Crystal, Space group, System, Theory, Remark, Result
PdPt2Ti2(100) slab, "P4/mbm, tetragonal", d_slab = 14.6 Å, HISS+SOC, -, density of states within about 0.2 eV of the Fermi level 0.343 states/eV per atom
Ag5Pd4, "I4/mmm, tetragonal", -, r2SCAN+D3(BJ), -, density of states within about 0.2 eV of the Fermi level 0.328 states/eV per atom
Pt2Ti, "Immm, orthorhombic", -, HSE03+SOC, -, density of states within about 0.2 eV of the Fermi level 0.424 states/eV per atom; mean Fermi velocity 5.279 10⁵ m/s
InZnLa2(110) slab, "P4/mmm, tetragonal", d_slab = 5.3 Å, vdW-DF2, "doubtful: the cells may differ in a second way, such as a distortion that only some of them made, so their differences needn't come from the stated change", density of states within about 0.2 eV of the Fermi level 1.302 states/eV per atom
Ta5W6Mo, Immm, "(001) surface, 13.5 Å film", HSEsol, -, density of states within about 0.2 eV of the Fermi level 0.578 states/eV per atom
GaTi6N, -, "(11-20) film, ≈12-Å-thick layer with the outermost Ti substituted by Zr, indices in the ordered crystal's lattice basis", r²SCAN, -, density of states within about 0.2 eV of the Fermi level 1.072 states/eV per atom
CuMo, "P4/mmm, tetragonal", -, r2SCAN+rVV10, -, density of states within about 0.2 eV of the Fermi level 0.671 states/eV per atom; mean Fermi velocity 5.853 10⁵ m/s
BaCaPt, P4/nmm, -, HSE, doubtful, density of states within about 0.2 eV of the Fermi level 0.441 states/eV per atom
Cu2Ag2TeO6(010) slab, "C2/m, monoclinic", d_slab = 4.4 Å, GGA-PBEsol, not the ground state, density of states within about 0.2 eV of the Fermi level 0.576 states/eV per atom; spin polarisation near the Fermi level -36.70 %; largest spin moment on one atom 0.400 μB
Al3CuAg4(110) slab, "P2/m, monoclinic", d_slab = 4.9 Å, HSEsol, -, density of states within about 0.2 eV of the Fermi level 0.273 states/eV per atom
InRu4Sc5, "P4/mmm, tetragonal", -, N12, -, density of states within about 0.2 eV of the Fermi level 0.655 states/eV per atom
Sn2In, "I4/mmm, tetragonal", -, HSE, -, density of states within about 0.2 eV of the Fermi level 0.468 states/eV per atom
Ag2RhF8(100) slab, "C2/m, monoclinic", d_slab = 9.6 Å, r²SCAN, "doubtful: the cells may be in different spin or electronic states, so their differences needn't come from the stated change", density of states within about 0.2 eV of the Fermi level 0.440 states/eV per atom; spin polarisation near the Fermi level -62.98 %
Au2SnSb, R3m, "(11-20) surface, 8.3 Å film", HISS+SOC, -, density of states within about 0.2 eV of the Fermi level 0.361 states/eV per atom
Ni2CoMoSi5(100) slab, "I-4m2, tetragonal", d_slab = 3.8 Å, HISS, -, density of states within about 0.2 eV of the Fermi level 0.443 states/eV per atom
ScAgGa, -, "(100) film, about 9 Å thick ({11-20} on the underlying hexagonal axes), with Au for the outermost Ag", r²SCAN, -, density of states within about 0.2 eV of the Fermi level 0.649 states/eV per atom
CuIrMg4(110) slab, "P4/mmm, tetragonal", d_slab = 9.1 Å, r2SCAN-L, -, density of states within about 0.2 eV of the Fermi level 0.481 states/eV per atom
NbWSnS6, Cm, "sheet, 2 layers", rVV10, -, density of states within about 0.2 eV of the Fermi level 0.410 states/eV per atom
Cu2RhBa(11-20) slab, "R3m, rhombohedral", d_slab = 4.3 Å, HSE, -, density of states within about 0.2 eV of the Fermi level 0.504 states/eV per atom
Pt3Rh, "Pm-3m, cubic", -, WC, -, density of states within about 0.2 eV of the Fermi level 1.806 states/eV per atom; mean Fermi velocity 3.458 10⁵ m/s
ordered TiW0.5Mo0.5C2(11-20) slab, "R3m, rhombohedral", d_slab = 4.6 Å, r²SCAN, -, density of states within about 0.2 eV of the Fermi level 0.443 states/eV per atom
Al(110) slab, "I4/mmm, tetragonal", d_slab = 16.0 Å, r²SCAN, doubtful, density of states within about 0.2 eV of the Fermi level 0.373 states/eV per atom
Y4ScAg5, P4/mmm, "(110) surface, 9.9 Å film", HSE, -, density of states within about 0.2 eV of the Fermi level 0.780 states/eV per atom
GaCu2Zr, "P63/mmc, hexagonal", -, GGA-PBEsol, -, density of states within about 0.2 eV of the Fermi level 0.435 states/eV per atom; shear modulus (Hill average) 65.65 GPa; Young's modulus (Hill average) 171.0 GPa; elastic constant C11 232.9 GPa; elastic constant C12 109.1 GPa; elastic constant C13 94.24 GPa